DFT results

fluorinated m-HfO2(-111) slab with 18.3 F atoms per nm² of surface, C atom (bonded to N and 3 C; one of 2 alike) of intact adsorbed SiH2(NHtBu)2, surface coverage 0.76 nm⁻²
functional: r²SCAN on r²SCAN+rVV10 geometries
remark: the surface is metastable, as it has a lower form; a bond of the surface opens
ground-state partial charge on C from Bader analysis: 0.42 e
QTAIM charge of C in the presence of the core hole, including the hole's charge: -0.69 e
Bader electrons gained by the adsorbate upon core-hole creation (overestimates the charge transfer): 0.08
range of initial-state C 1s core-level shifts among like atoms (max − min): 0.12 eV

Cu(111) (clean surface), C atom (bonded to 3 H and C; 2.8 Å above the adsorbate-free surface's top heavy atom) of intact adsorbed dicobalt hexacarbonyl tert-butylacetylene, surface coverage 0.67 nm⁻²
functional: r²SCAN on r²SCAN+rVV10 geometries
remark: partly dissociated, with a bond stretched by over 18%
ground-state partial charge on C from Bader analysis: 0.00 e
QTAIM charge of C in the presence of the core hole, including the hole's charge: -1.09 e
Bader electrons gained by the adsorbate upon core-hole creation (overestimates the charge transfer): 0.58

ruthenium (0001) bearing a complete H adlayer in the fcc positions, C atom (in C8H23N2Si; bonded to 2 H, N and C; C-N 1.46 Å, C-C 1.52 Å; one of 2 alike) of reacted SiH2(NEt2)2 (turned into C8H23N2Si (with H from the slab, on Ru)), surface coverage 0.63 nm⁻²
functional: r²SCAN on r²SCAN+rVV10 geometries
remark: other products may be lower; the hole is probably overscreened in this small cell
QTAIM charge of C in the presence of the core hole, including the hole's charge: -0.73 e
Bader electrons gained by the adsorbate upon core-hole creation (overestimates the charge transfer): 0.42

Ta(110) (clean surface), C atom (in C3H9Si; bonded to 3 H and Si) of reacted SiHMe3 (split into C3H9Si (on Ta) and H (on Ta)), surface coverage 0.81 nm⁻²
functional: r²SCAN on r²SCAN+rVV10 geometries
remark: other products may be lower
ground-state partial charge on C from Bader analysis: -0.74 e
QTAIM charge of C in the presence of the core hole, including the hole's charge: -1.41 e
Bader electrons gained by the adsorbate upon core-hole creation (overestimates the charge transfer): 0.53

Ir(111)-(2×2) with 0.25 ML of O in fcc sites, C atom (bonded to H, 2 C and Ir; one of 7 alike) of intact adsorbed (1,5-cyclooctadiene)(ethylcyclopentadienyl)iridium, surface coverage 0.98 nm⁻²
functional: r²SCAN on r²SCAN+rVV10 geometries
ground-state partial charge on C from Bader analysis: -0.09 e
range of initial-state C 1s core-level shifts among like atoms (max − min): 0.86 eV

hydroxylated α-Al2O3(0001), with 15.3 bridging OH per nm², C atom (in a molecule with no bond to the surface; bonded to 3 H and C; one of 2 alike) of intact adsorbed Ru(EtCp)2, coverage 0.73 per nm²
functional: r²SCAN on r²SCAN+rVV10 geometries
ground-state partial charge on C from Bader analysis: -0.01 e
QTAIM charge of C in the presence of the core hole, including the hole's charge: -1.10 e
Bader electrons gained by the adsorbate upon core-hole creation (overestimates the charge transfer): 0.05
range of initial-state C 1s core-level shifts among like atoms (max − min): 0.06 eV

bare Mo(110), C atom (bonded to 2 H, N and C; one of 2 alike) of intact adsorbed HNEt2, coverage 0.89 per nm²
functional: r²SCAN on r²SCAN+rVV10 geometries
ground-state partial charge on C from Bader analysis: 0.34 e
QTAIM charge of C in the presence of the core hole, including the hole's charge: -0.78 e
Bader electrons gained by the adsorbate upon core-hole creation (overestimates the charge transfer): 0.40

clean Si(111) 2×2, adatom/rest-atom reconstructed, C atom (bonded to 2 C and O) of intact adsorbed acetylacetone (enol), surface coverage 0.65 nm⁻²
functional: r²SCAN on r²SCAN+rVV10 geometries
remark: the real surface's full reconstruction is left out; at best metastable, as a reacted form is lower; less sure, as electrons probably drifted into a level that the hole pulls down
QTAIM charge of C in the presence of the core hole, including the hole's charge: -0.65 e
Bader electrons gained by the adsorbate upon core-hole creation (overestimates the charge transfer): 0.34

hydroxylated (001) surface of anatase TiO2 with 4.7 terminal OH groups per nm², C atom (in C4H13N2Si; bonded to 3 H and N; 2.2 Å above the adsorbate-free surface's top heavy atom) of the adsorbed product of the step O-H* + SiH(NMe2)3 → O-SiH(NMe2)2* + HNMe2, surface coverage 0.78 nm⁻²
functional: r²SCAN on r²SCAN+rVV10 geometries
remark: the real surface's full reconstruction is left out; the product may have lower forms
ground-state partial charge on C from Bader analysis: 0.32 e
QTAIM charge of C in the presence of the core hole, including the hole's charge: -0.76 e
Bader electrons gained by the adsorbate upon core-hole creation (overestimates the charge transfer): 0.08

clean c-TaN(100) with a distorted structure, C atom (bonded to 2 O and C, and to Ta of the surface) of intact adsorbed CF3COOH, surface coverage 0.65 nm⁻²
functional: r²SCAN on r²SCAN+rVV10 geometries
remark: the thin slab distorts; the surface is metastable, as it has a lower form
ground-state partial charge on C from Bader analysis: 0.71 e
QTAIM charge of C in the presence of the core hole, including the hole's charge: -0.06 e
Bader electrons gained by the adsorbate upon core-hole creation (overestimates the charge transfer): 0.59

4H-silicon carbide, Hg substitutional on Si (HgSi), 4H, q = -2, Si site (4 × C at 1.89–1.90 Å)
functional: DFT-r2SCAN
mean QTAIM charge q(C) of 4 atoms 2.2 Å from the centre of the defect: -2.47 e
mean QTAIM charge q(Si) of 11 atoms 3.1 Å from the centre of the defect: 2.75 e

clean TiN(100) surface, C atom (in C4H10O3P; bonded to 2 H, C and P) of reacted BuPO3H2 (split into C4H10O3P (on Ti) and H (on Ti)), surface coverage 0.56 nm⁻²
functional: r²SCAN on r²SCAN+rVV10 geometries
remark: other products may be lower; the hole is probably overscreened in this small cell; a charge-transfer final state, so the main line may lie higher
QTAIM charge of C in the presence of the core hole, including the hole's charge: -1.39 e
Bader electrons gained by the adsorbate upon core-hole creation (overestimates the charge transfer): 0.40

additional C atom in a-Ta50C25N25, single cell, most stable site, Ta neighbors at 2.21, 2.22, 2.30, 2.30, 2.31, 2.35 Å
functional: DFT-r2SCAN
remark: a learned potential made the glass
Bader charge on C: -1.82 e
C partial volume (approx.): 0.3 Å3
largest displacement magnitude among host atoms (on C): 0.37 Å

α-cristobalite SiO2(101) with 4.9 single silanols per nm², C atom (in C12H14O3Y; bonded to H, O and 2 C) of the adsorbed product of the step O-Y(MeCp)2* + O3 → O-Y(MeCp)(MeCpO3)* (earlier: Y(MeCp)3 binds at O-H and loses MeCp as MeCpH), coverage 0.61 per nm²
functional: r²SCAN on r²SCAN+rVV10 geometries
remark: the product may have lower forms
ground-state partial charge on C from Bader analysis: 0.37 e
QTAIM charge of C in the presence of the core hole, including the hole's charge: -0.61 e
Bader electrons gained by the adsorbate upon core-hole creation (overestimates the charge transfer): 0.07

β-Si3N4(0001) with 6.0 OH and 6.0 NH per nm², C atom (in C2H5Zn; bonded to 3 H and C) of the adsorbed product of the step O-H* + ZnEt2 → O-ZnEt* + C2H6, coverage 0.67 per nm²
functional: r²SCAN on r²SCAN+rVV10 geometries
remark: the surface is metastable, as it has a lower form; the product may have lower forms
ground-state partial charge on C from Bader analysis: 0.07 e
QTAIM charge of C in the presence of the core hole, including the hole's charge: -1.09 e
Bader electrons gained by the adsorbate upon core-hole creation (overestimates the charge transfer): 0.10

a-Ta2O5 with OH coverage of 4.7 nm⁻², C atom (in C9H17N2Zr; bonded to 3 H and N; one of 4 alike) of the adsorbed product of the step O-H* + ZrCp(NMe2)3 → O-Zr(C5H5)(NMe2)2* + HNMe2, surface coverage 0.79 nm⁻²
functional: r²SCAN on r²SCAN+rVV10 geometries
remark: one small patch, and a learned potential made the glass; the surface is metastable, as it has a lower form; the product may have lower forms
ground-state partial charge on C from Bader analysis: 0.36 e
QTAIM charge of C in the presence of the core hole, including the hole's charge: -0.74 e
Bader electrons gained by the adsorbate upon core-hole creation (overestimates the charge transfer): 0.09
range of initial-state C 1s core-level shifts among like atoms (max − min): 0.36 eV

bare Ti(0001), C atom (in C4H10NSi; bonded to 3 H and N; one of 2 alike) of reacted SiMe2(NMe2)2 (split into C4H10NSi (on Ti), 2 × H (on Ti) and C2H6N (on Ti)), coverage 0.84 per nm²
functional: r²SCAN on r²SCAN+rVV10 geometries
remark: other products may be lower; the hole is probably overscreened in this small cell; a charge-transfer final state, so the main line may lie higher
QTAIM charge of C in the presence of the core hole, including the hole's charge: -0.77 e
Bader electrons gained by the adsorbate upon core-hole creation (overestimates the charge transfer): 0.61

bare Co(0001), C atom (bonded to H and 2 C, and to 2 Co of the surface; one of 2 alike) of intact adsorbed (benzene)(1,3-cyclohexadiene)ruthenium, coverage 1.19 per nm²
functional: r²SCAN on r²SCAN+rVV10 geometries
remark: partly dissociated, with a bond stretched by over 18%
ground-state partial charge on C from Bader analysis: -0.28 e
QTAIM charge of C in the presence of the core hole, including the hole's charge: -1.18 e
Bader electrons gained by the adsorbate upon core-hole creation (overestimates the charge transfer): 0.91

AlN(10-10) with one NH2 adsorbed at each top-layer Al site and one H at each top-layer N site, C atom (in C5H5Mg; bonded to H, 2 C and Mg; one of 3 alike) of the adsorbed product of the step N-H* + MgCp2 → N-Mg(C5H5)* + CpH, surface coverage 1.08 nm⁻²
functional: r²SCAN on r²SCAN+rVV10 geometries
remark: the product may have lower forms
ground-state partial charge on C from Bader analysis: -0.27 e
QTAIM charge of C in the presence of the core hole, including the hole's charge: -1.31 e
Bader electrons gained by the adsorbate upon core-hole creation (overestimates the charge transfer): 0.11
range of initial-state C 1s core-level shifts among like atoms (max − min): 0.10 eV

monoclinic ZrO2(-111) hydroxylated to 4.5 bridged OH groups/nm², C atom (bonded to 3 H and C; one of 2 alike) of intact adsorbed Hf(MeCp)2Me(OMe), surface coverage 0.75 nm⁻²
functional: r²SCAN on r²SCAN+rVV10 geometries
ground-state partial charge on C from Bader analysis: 0.06 e
QTAIM charge of C in the presence of the core hole, including the hole's charge: -1.14 e
Bader electrons gained by the adsorbate upon core-hole creation (overestimates the charge transfer): 0.08
range of initial-state C 1s core-level shifts among like atoms (max − min): 0.13 eV

bare Ge(100) in the p(2×2) buckled-dimer reconstruction, C atom (in C6H18HfN3; bonded to 3 H and N; C-N 1.46 Å; one of 4 alike) of the adsorbed product of the step Hf(NMe2)3* → Hf(NMe2)2* + NMe2* (earlier: Hf(NMe2)4 dissociates at its bond to NMe2), surface coverage 0.78 nm⁻²
functional: r²SCAN on r²SCAN+rVV10 geometries
remark: the product may have lower forms
ground-state partial charge on C from Bader analysis: 0.34 e
QTAIM charge of C in the presence of the core hole, including the hole's charge: -0.78 e
Bader electrons gained by the adsorbate upon core-hole creation (overestimates the charge transfer): 0.30
range of initial-state C 1s core-level shifts among like atoms (max − min): 0.42 eV

clean p(2×2)-reconstructed Si0.5Ge0.5(100) surface with asymmetric dimers, C atom (bonded to O, and to Si of the surface) of intact adsorbed CO, surface coverage 0.82 nm⁻²
functional: r²SCAN on r²SCAN+rVV10 geometries
remark: one random arrangement of the alloy
ground-state partial charge on C from Bader analysis: 0.64 e

hydroxylated hexagonal La2O3(0001) (10.0 OH/nm²), C atom (in C6H17N2OZr; bonded to 3 H and C; one of 2 alike) of the adsorbed product of the step O-Zr(NEtMe)3* + H2O → O-Zr(NEtMe)2(OH)* + HNEtMe (earlier: Zr(NEtMe)4 binds at O-H and loses NEtMe as HNEtMe), surface coverage 0.83 nm⁻²
functional: r²SCAN on r²SCAN+rVV10 geometries
remark: one of several forms of this termination; the surface is metastable, as it has a lower form; the product may have lower forms
ground-state partial charge on C from Bader analysis: -0.01 e

W(110) (clean surface), C atom (bonded to O and W, and to 3 W of the surface; C-O 1.38 Å, C-W 2.59 Å, C-surface W 2.02 to 2.29 Å; one of 2 alike) of intact adsorbed W(CO)6, surface coverage 0.88 nm⁻²
functional: r²SCAN on r²SCAN+rVV10 geometries
remark: partly dissociated, with a bond stretched by over 18%; at best metastable, as a reacted form is lower
ground-state partial charge on C from Bader analysis: -0.33 e
QTAIM charge of C in the presence of the core hole, including the hole's charge: -0.79 e
Bader electrons gained by the adsorbate upon core-hole creation (overestimates the charge transfer): 1.05